CaRu2Zn2B (P4/mmm) / r2SCAN / interband ε2 (0.5 eV) 59 / interband ε2 (0.75 eV) 40 / interband ε2 (1 eV) 28 / interband ε2 (1.25 eV) 17 / interband ε2 (1.5 eV) 10 / interband ε2 (2 eV) 9.8
Mg-Pd-Zn compound Mg3Pd12Zn (P4/mmm) / r2SCAN / interband ε2 (0.5 eV) 84 / interband ε2 (0.75 eV) 52 / interband ε2 (1 eV) 24 / interband ε2 (1.25 eV) 17 / interband ε2 (1.5 eV) 17 / interband ε2 (2 eV) 17
strontium copper silver antimonide (SrCuAgSb2) (I-4m2) / r²SCAN+rVV10 / interband ε2 (3 eV) 13 / interband ε2 (5 eV) 6.1
Sc-Ag-Ga compound Sc2Ag3Ga2 (Cmmm) / r2SCAN / interband ε2 (3 eV) 13 / interband ε2 (5 eV) 8.8